Calculated properties

Formula & Symmetry & Case & Functional & Remark & Result \\
\hline
baddeleyite-type HfO$_2$ & - & ($\mathrm{La_{Hf}}$ + $\mathrm{Sn_{Hf}}$) complex, charge-state-specific ground-state geometry & hybrid DFT (HSE06) & the pair may not be bound; its two charges lie on unlike sites or axes; not checked against measurements & Fermi level above E$_V$ at which the stable charge state changes between -1 and -3, for a hydrostatic volume change of -1.5% 4.890 eV; Fermi level above E$_V$ at which the stable charge state changes between -1 and -3, for a hydrostatic volume change of +1.5% 4.548 eV; (-1/-3) charge transition level above the VBM at -2% biaxial strain in the (001) plane 4.914 eV; (-1/-3) charge transition level above the VBM at +2% biaxial strain in the (001) plane 4.480 eV; Fermi level above E$_V$ at which the stable charge state changes between -1 and -3, at -1% strain under uniaxial stress along [100] 4.794 eV; Fermi level above E$_V$ at which the stable charge state changes between -1 and -3, at +1% strain under uniaxial stress along [100] 4.632 eV \\
Mo_Al defect 4.2 Å beneath the Al/Ru-terminated (110) surface of RuAl & - & - & rev-vdW-DF2 & this method missed its lab check on pure metals & substitution energy of Mo for Al relative to bulk Mo and bulk Al 0.58 eV \\
otherwise H-saturated Ge(001)(2×1) & - & reaction I* + H* → HI(g) (recombinative desorption) at the two atoms of one dimer (Ge-I and Ge-H), periodic surface cell, 2.56 nm² & r2SCAN+rVV10 & this method missed its lab check on barriers; no saddle was found & E$_a$ 2.43 eV \\
Ta diffusion along the Rh(111)/Si-terminated 3C-SiC(111) coincidence interface & - & domain-matched at 4:3 surface unit cells, 30° twist, SiC carrying strains of 0.7% and 0.7% & RPBE & the same calculation in r2SCAN missed its lab check; an idealized interface & Ta_Rh–V_Rh pair migration barrier along [$\bar{1}$01] 1.90 eV; Ta_Rh–V_Rh pair migration barrier along [1$\bar{2}$1] 1.90 eV \\
ligand redistribution SnHCl$_3$(g) + BH$_3$(g) → SnH$_2$Cl$_2$(g) + BH$_2$Cl(g) & - & - & ωB97X-D3(BJ) & - & length of the newly formed Sn–H bond in the first product 1.69 Å; MBO(Sn–H) for the new bond in the first product 0.93; Hirshfeld atomic charge of tin in product 1 0.52 e \\
IrCl(CO)$_3$* → Ir(CO)$_3$* + Cl* elementary reaction on Si-terminated IrSi ((011) facet, axes b < a < c) with an Ir precoverage of 19.1 per nm² & - & cell cross-section 1.57 nm^2 & harmonic transition-state theory on r2SCAN+rVV10//rev-vdW-DF2 & the same calculation in rev-vdW-DF2 missed its lab check on clean surfaces' barriers; an adsorbed state may be short-lived; it may split as it lands; may be too fast, as any rise to the separated fragments isn't counted & log10 k$_{fwd}$ (s⁻¹) at 200 °C 12.3; log10 k$_{fwd}$ (s⁻¹) at 300 °C 12.2; log10 k$_{fwd}$ (s⁻¹) at 400 °C 12.1 \\
loss of H⁺ from the neutral complex [B(C$_6$H$_5$O$_2$)(OH)$_2$] to give [B(C$_6$H$_4$O$_2$)(OH)$_2$]⁻ in water & - & ligand, in any protonation state: catecholate & ωB97M-V/SMD//B3LYP-D4 with 12 explicit outer waters & this method missed its lab check; the method's mean absolute error on like measurements is 1.6 log units & −log₁₀ K$_a$ (T = 25 °C) 1.2; standard Gibbs energy of reaction (Δ$_r$G°) at 25 °C 6.9 kJ/mol \\
cubic In$_2$O$_3$ & - & $\mathrm{N_{O}}$ center, total magnetic moment 2 μB for q = +3 and 1 μB for q = +2 & hybrid DFT (HSE06) & from an extrapolated curve; such values missed their lab check & relaxation energy in charge state +2, from the equilibrium geometry of charge state +3 1.40 eV; S (q = +2, from the q = +3 geometry) 45 \\
bixbyite Y$_2$O$_3$ & - & $\mathrm{O_{i}}$ center, total magnetic moment 0 μB for q = +2 and 1 μB for q = +1 & DFT (r2SCAN) & one charge would lose its carrier to a band; from an extrapolated curve; such values missed their lab check & relaxation energy in charge state +2, from the equilibrium geometry of charge state +1 1.51 eV \\
S diffusion along the Σ13 (320)[001] symmetric tilt grain boundary in fcc Cu & - & - & RPBE & the same calculation in r2SCAN missed its lab check; may depend on the cell's width & minimum activation energy over directions, referenced to bulk diffusion -0.58 eV; activation energy in the easiest direction minus the bulk value, plus the segregation energy -1.32 eV \\
bare tetragonal SrTiO3(001), SrO-ended & - & ordered monolayer of the thiol C8H18S (R-SH → RS* + H*, R = octyl, H* on a surface anion), surface density 3.3 molecules per nm², 1 in each cell & optB88-vdW on rev-vdW-DF2 geometries & not checked against measurements & SAM formation energy per molecule vs the unfunctionalized surface and gas-phase precursor (negative if exothermic) -2.19 eV \\
diamond cubic Si & Fd$\bar{3}$m, no. 227 & ($\mathrm{Ge_{Si}}$ + $\mathrm{Te_{Si}}$) complex, charge 0, atom: Si with 3 Si at 2.34 Å and 1 Te at 2.63 Å, 2.6 Å from the defect & PBEsol ΔSCF on r2SCAN geometries & such values missed their lab check; one k-point can split like atoms by about 0.3 eV; the frozen core may make Si's shifts 10 to 20% too large; less sure, as charge may have moved towards the hole & Si 2p core-level binding energy shift from the defect-free crystal 0.33 eV \\
substitutional H at the Mo site 2.4 Å below the Si-terminated (10$\bar{1}$1) surface of hexagonal MoSi$_2$ & - & vacancy formation included, H at the side of the vacancy & r2SCAN+rVV10 on rescaled rev-vdW-DF2 geometries & the same calculation in rev-vdW-DF2 missed its lab check on pure metals & substitutional formation energy of H on the Mo site relative to ½ H$_2$(g) and bulk Mo 3.19 eV; E$_{seg}$ (vs. equivalent site 4.6 Å deep, negative when this site is preferred) -0.53 eV \\
pre-reaction complex of the gas-phase protolysis PtF$_6$ + HI → PtF$_5$I + HF & - & on the triplet surface & ωB97X-D3(BJ) & - & distance between the H and F atoms that become bonded in the reaction 2.60 Å; Mayer bond order (MBO) of the H–F bond created during the reaction 0.00 \\
Al$_4$Sb$_3$As & P$\bar{4}$3m, no. 215 & $\mathrm{N_{Sb}}$ center, alloy with ordered site occupancies & r2SCAN+rVV10 with HSE06 band edges & - & only thermodynamically stable charge state 0.00 e \\
gallium aluminum arsenide (Ga$_7$AlAs$_8$) & F$\bar{4}$3m, no. 216 & $\mathrm{Sn_{Ga}}$ center, chemically ordered alloy, 4a site, 4 As neighbors, mean bond length 2.46 Å & r2SCAN with HSE06 band edges + a hydrogenic model with r2SCAN's band mass & spin-orbit coupling matters here, and is left out; this method missed its lab check & (+1/0) defect level above the top of the valence band 1.48 eV; (+1/0) defect level below the bottom of the conduction band 0.01 eV \\
beta-Ga$_2$O$_3$ & - & ($\mathrm{C_{O}}$ + $\mathrm{Fe_{Ga}}$) complex, charge +1, spin 2, on the Ga site with 6 O at a mean 2.00 Å and the O site with 3 Ga at a mean 1.87 Å, about Cs symmetry, nucleus: O with 3 Ga at 1.87 to 2.09 Å and 1 Fe at 2.01 Å, 2.01 Å from the atom with the most spin & hybrid DFT (HSE06) & may be spin-contaminated & net p-electron spin within the atom's projector augmented-wave sphere 0.072 electrons \\
tantalum carbide (Ta$_2$C) & P$\bar{3}$m1, no. 164 & $\mathrm{N_{i}}$ center, NH$_3$ and H$_2$ partial pressures of 1 bar each, compound formation neglected & PBEsol on rescaled r2SCAN geometries & not checked against measurements; beyond the dilute limit, so only a formal value & log10 of the equilibrium concentration of dissolved N in atoms per host atom at 100 °C 10.6; log10 of the equilibrium concentration of dissolved N in atoms per host atom at 400 °C 6.2; log10 of the equilibrium concentration of dissolved N in atoms per host atom at 800 °C 4.3 \\
surface reaction SiH$_2$I$_2$(ads) → SiH$_2$I(ads) + I(ads) on Co/Si-terminated CoSi(100) initially covered with CO at 3.4 per nm² & - & cell cross-section 1.17 nm^2 & r2SCAN+rVV10//rev-vdW-DF2 & the same calculation in rev-vdW-DF2 missed its lab check on clean surfaces' barriers; an adsorbed state may be short-lived; the slab's lower magnetic state isn't used & intrinsic activation energy of the surface step, from the adsorbed reactant 0.47 eV \\
[Te(C$_3$H$_2$O$_4$)(OH)$_5$]⁻ = [TeO(C$_3$H$_2$O$_4$)(OH)$_4$]²⁻ + H⁺ (aqueous) & - & ligand, in any protonation state: malonate & DLPNO-CCSD(T)/CBS//B3LYP-D4 plus ωB97M-V/SMD solvation with no outer waters and a literature proton hydration energy & the same calculation in ωB97M-V/SMD missed its lab check; the method's mean absolute error on like measurements is 4.4 log units & −log₁₀ K$_a$ (T = 25 °C) 8.7 \\
molybdenum phosphide (MoP) & P$\bar{6}$m2, no. 187 & interstitial Zn ($\mathrm{Zn_{i}}$) diffusion & PBEsol on r2SCAN geometries & not checked against measurements & migration barrier in all three dimensions 1.54 eV; dissolution energy of Zn at the rate-limiting saddle point (reference: bulk zinc) 6.10 eV \\
•Si≡Si3 defect near the SiO$_2$/Si(001) interface in model 3 & - & 0.8 Å into the Si from interface 2, total charge 0, reaction: Si• + H2O → Si-OH + H & HISS & one path at one site in one model; the bonds that change differ from those named; the released atom ends up bonded, not free; the reactants have a lower arrangement; not checked against measurements & energy of the initial state with respect to the neutral dangling bond plus free H$_2$O 0.14 eV \\
reaction Al(dmap)(CH3)2* → Al(CH3)2* + dmap* on Al/Cu-terminated η2-CuAl(001) (axes b < c < a) & - & dmap: 1-dimethylamino-2-propoxide & optB88-vdW//rev-vdW-DF2 & this method puts whole depositions too far uphill & reaction energy for separately adsorbed reactants and products 0.29 eV \\
hafnium zirconium oxide (HfZrO$_4$) & Pc, no. 7 & ($\mathrm{Si_{Hf}}$ + $\mathrm{H_{i}}$) complex, polar orthorhombic phase, Hf and Zr in alternate (001) planes, charge 0, spin 1/2, about C1 symmetry, nucleus: Zr with 7 O at 2.09 to 2.31 Å, 3.3 Å from the atom with the most spin & DD-PBE0 on HSE06 geometries & this charge is never the stable one; the isotropic part lacks core polarization & ⁹¹Zr anisotropic hyperfine coupling constant b (A∥ = a + 2b) -0.80 MHz \\